Calculations on Sr<sub>Ca</sub> in CaTi<sub>2</sub>O<sub>4</sub> (Cmcm) (sublattice concentration 1/6) with PBEsol yield a substitution energy of 0.65 eV.
With HSE06, we obtain for La<sub>Ca</sub> in CaCo<sub>3</sub>B<sub>2</sub> (P6/mmm) (sublattice concentration 1/6) a substitution energy of -0.18 eV.
Calculations on V substituting for Hg in stannite Cu2HgGeS4 (I-42m) (1 in 5) with PBEsol yield a substitution energy of -0.24 eV.
Calculations on Mo substituting for V in A15 V3Pd (Pm-3n) (1 in 24) with rMS-RPBEl (remark: doubtful: it includes the strain energy of another functional's geometry) yield a substitution energy of 0.34 eV.
Calculations on substitutional vanadium on the niobium site in Sr<sub>3</sub>Nb<sub>2</sub>O<sub>7</sub> (I4/mmm) (sublattice concentration 1/4) with r²SCAN yield a substitution energy of -0.88 eV.
Calculations on iron substituting for molybdenum (Fe_Mo) (site 2 of 2) in ZrMo₂ReS₈ (Pmm2) (1 of 4 replaced) with BEEF-vdW (remark: doubtful: it includes the strain energy of another functional's geometry) yield a substitution energy of 1.40 eV.
With optB88-vdW, we obtain for Nb<sub>Zr</sub> in Ti<sub>4</sub>Zr<sub>2</sub>C<sub>5</sub> (C2/m) (sublattice concentration 1/6) (remark: doubtful: it includes the strain energy of another functional's geometry) a substitution energy of 0.83 eV.
With r²SCAN, we obtain for N substituting for S (4-fold site) in Fe2AgS3 (Cmce) (1 in 12) (remark: doubtful: the cells may be in different spin or electronic states, so their differences needn't come from the stated change) a substitution energy of 1.24 eV.
With r²SCAN, we obtain for Ru<sub>Sn</sub> in A15 Ta<sub>3</sub>Sn (sublattice concentration 1/8) a substitution energy of -0.38 eV.
Calculations on La substituting for Sr in Sr2Pd6BSi (R-3m) (1 in 8) with r²SCAN yield a substitution energy of -0.64 eV.
Calculations on Bi<sub>As</sub> (9-fold site) in CaRh<sub>6</sub>As<sub>4</sub> (P-6m2) (sublattice concentration 1/12) with optB88-vdW (remark: doubtful: it includes the strain energy of another functional's geometry) yield a substitution energy of 2.20 eV.
With r2SCAN+D3(BJ)-ATM, we obtain for Hg substituting for Cd in Mg2CdZnS4 (I-42m) (1 in 5) a substitution energy of 1.17 eV.
Calculations on Cl<sub>S</sub> (site 3 of 5) in Zr<sub>2</sub>Sn<sub>3</sub>S<sub>5</sub>Se<sub>5</sub> (P3m1) (sublattice concentration 1/15) with r2SCAN+D3(BJ)-ATM yield a substitution energy of -0.22 eV.
With r²SCAN, we obtain for Mo<sub>Mn</sub> in ZrMnGe<sub>2</sub> (P4/nmm) (sublattice concentration 1/8) (remark: doubtful: the reference from which the result counts may be unsound) a substitution energy of 0.08 eV.
Calculations on Ge substituting for Ga (12-fold site) in ZrIrGa5 (P4/mmm) (1 in 20) with PBEsol yield a substitution energy of 0.48 eV.
With r2SCAN+SOC, we obtain for In<sub>Au</sub> in Mg<sub>3</sub>Au (P6<sub>3</sub>cm) (sublattice concentration 1/6) (remark: doubtful: it includes the strain energy of another functional's geometry) a substitution energy of 1.39 eV.